Computed values

Task: estimate the PET-OMAD-S+D3(BJ) (machine-learned potential) result for YInAl2O6 [R32] (-2% biaxial strain in the (0001) plane).
Answer: strain energy 12.61 meV/atom and average in-plane stress (tensile positive) -10.57 GPa

Task: estimate the PBE+D3(BJ) result for 1T-SnSe2 [P-3m1] (-1.5% biaxial strain in the (0001) plane, other dimensions held).
Answer: strain energy 4.963 meV/atom and average in-plane stress (tensile positive) -2.118 GPa

Task: estimate the r2SCAN result for orthorhombic ScPb2TaO6 [Pmm2, orthorhombic] (-1% [100] uniaxial strain).
Answer: strain energy 0.998 meV/atom and σ_uniaxial (tensile > 0) -2.239 GPa

Task: estimate the MACE-MPA-0+D3(BJ) (machine-learned potential) result for SrTiO3 [P63/mmc] (+2% uniaxial strain along [1-100], other dimensions held).
Answer: strain energy 2.862 meV/atom and σ_uniaxial (tensile > 0) 4.458 GPa

Q: What does PBE give for Sn3Si [P3m1] (-2% biaxial strain in the (0001) plane)?
A: The strain energy is 9.254 meV/atom and the average in-plane stress (tensile positive) is -2.058 GPa.

Q: What does PBEsol give for monoclinic WTi3O8 [C2/m, monoclinic] (biaxial ε∥ = +1%, (001) plane) (remark: doubtful)?
A: The strain energy is 1.747 meV/atom and the average in-plane stress (tensile positive) is 2.913 GPa.

Q: What does LDA give for tetragonal TiMoAl6 [P4/mmm, tetragonal] (uniaxially strained by +2% along [001], zero transverse strain) (remark: doubtful: it includes the strain energy of another functional's geometry)?
A: The strain energy is 15.07 meV/atom.

Q: What does GFN1-xTB (tight binding) give for rhombohedral ordered GaP0.25As0.75 [R3m, rhombohedral] (+1% biaxial (0001) strain at constant perpendicular cell length)?
A: The strain energy is 2.081 meV/atom and the average in-plane stress (tensile positive) is 1.375 GPa.

Task: estimate the r2SCAN result for monoclinic ordered Si0.5Ge2.5N4 [Pm, monoclinic] (+1.6% biaxial (001) strain at constant perpendicular cell length) (remark: doubtful).
Answer: strain energy 8.844 meV/atom

Task: estimate the PET-OMat-S (machine-learned potential) result for TiTa8AlC6 [P-6m2] (-2% uniaxial strain along [11-20]).
Answer: strain energy 5.622 meV/atom and σ_uniaxial (tensile > 0) -7.093 GPa

Task: estimate the MACE-MPA-0 (machine-learned potential) result for orthorhombic Ni6AuCu2Sn3 [Immm, orthorhombic] (+2% biaxial (100) strain at constant perpendicular cell length).
Answer: strain energy 10.68 meV/atom and average in-plane stress (tensile positive) 5.795 GPa

Task: estimate the GFN1-xTB (tight binding) result for wurtzite InN [P63mc] (-1.5% uniaxial strain along [0001]).
Answer: strain energy 1.218 meV/atom and σ_uniaxial (tensile > 0) -1.491 GPa